First-principles data

crystal  symmetry  method  result
Cs2 O3 Pb2  I2$_1$3  r2SCAN shifted to the HSE06 gap+SOC  static refractive index n(0) 2.14; optical dielectric constant 4.56; refractive index n (λ = 589 nm) 2.33; lowest photon energy with direct absorption coefficient α$_{dir}$ ≥ 1 μm⁻¹ 1.95 eV; calculated blueshift of the absorption onset from the bandgap 0.11 eV; lowest photon energy with direct absorption coefficient α$_{dir}$ ≥ 10 μm⁻¹ 3.14 eV
Bi4 Cu3 O14 V2  P-1  r2SCAN shifted to the HSE06 gap  static refractive index n(0) 2.18; optical dielectric constant 4.76; refractive index n (λ = 589 nm) 2.24; optical birefringence (λ → ∞) 0.131; refractive-index anisotropy at 589 nm 0.153; Abbe value 26
Cl8 Co2 Cs1 Tl1  P-1  r2SCAN+U+rVV10 shifted to the HSE06 gap  static refractive index n(0) 1.94; optical dielectric constant 3.76; refractive index n (λ = 589 nm) 2.19; optical birefringence (λ → ∞) 0.024; refractive-index anisotropy at 589 nm 0.428; lowest photon energy with direct absorption coefficient α$_{dir}$ ≥ 1 μm⁻¹ 2.03 eV
C$_{12}$H$_8$Br$_2$CoN$_4$  Pnnm  r2SCAN+rVV10 shifted to the HSE06 gap  static refractive index n(0) 1.79; optical dielectric constant 3.19; refractive index n (λ = 589 nm) 1.84; optical birefringence (λ → ∞) 0.333; refractive-index anisotropy at 589 nm 0.375; Abbe value 17
K2 Mg1 Sn1 Te4  I-42m  r2SCAN+rVV10 shifted to the HSE06 gap  static refractive index n(0) 2.56; optical dielectric constant 6.56; refractive index n (λ = 589 nm) 2.93; optical birefringence (λ → ∞) 0.250; refractive-index anisotropy at 589 nm 0.348; lowest photon energy with direct absorption coefficient α$_{dir}$ ≥ 1 μm⁻¹ 2.39 eV
ScOI  C2/m  r2SCAN+rVV10 shifted to the HSE06 gap  static refractive index n(0) 2.16; optical dielectric constant 4.68; refractive index n (λ = 589 nm) 2.24; optical birefringence (λ → ∞) 0.091; refractive-index anisotropy at 589 nm 0.108; Abbe value 20
Co1 Cs1 H6 Mg1  P312  r2SCAN shifted to the HSE06 gap  static refractive index n(0) 1.77; optical dielectric constant 3.15; refractive index n (λ = 589 nm) 1.81; optical birefringence (λ → ∞) 0.006; refractive-index anisotropy at 589 nm 0.009; Abbe value 29
Li$_2$O$_2$ (lithium peroxide)  C2/m  r2SCAN shifted to the HSE06 gap  static refractive index n(0) 1.60; optical dielectric constant 2.57; refractive index n (λ = 589 nm) 1.62; optical birefringence (λ → ∞) 0.321; refractive-index anisotropy at 589 nm 0.338; Abbe value 47
SrCa2As2  P-3m1  r2SCAN+rVV10 shifted to the HSE06 gap  static refractive index n(0) 2.60; optical dielectric constant 6.78; refractive index n (λ = 589 nm) 3.02; optical birefringence (λ → ∞) 0.056; refractive-index anisotropy at 589 nm 0.088; lowest photon energy with direct absorption coefficient α$_{dir}$ ≥ 1 μm⁻¹ 2.43 eV
Cl1 F2 Li1 Pb1  Cmcm  r2SCAN shifted to the HSE06 gap+SOC  static refractive index n(0) 1.86; optical dielectric constant 3.45; refractive index n (λ = 589 nm) 1.91; optical birefringence (λ → ∞) 0.092; refractive-index anisotropy at 589 nm 0.107; Abbe value 25
K2 Np1 Sb1 Te4  P2/m  r2SCAN+rVV10 shifted to the HSE06 gap  static refractive index n(0) 2.90; optical dielectric constant 8.43; refractive index n (λ = 589 nm) 3.58; optical birefringence (λ → ∞) 0.364; refractive-index anisotropy at 589 nm 0.785; lowest photon energy with direct absorption coefficient α$_{dir}$ ≥ 1 μm⁻¹ 2.00 eV
C$_5$H$_{16}$Cl$_2$MgO$_9$P$_2$  P-1  r2SCAN+rVV10 shifted to the HSE06 gap  static refractive index n(0) 1.58; optical dielectric constant 2.50; refractive index n (λ = 589 nm) 1.59; optical birefringence (λ → ∞) 0.072; refractive-index anisotropy at 589 nm 0.075; Abbe value 64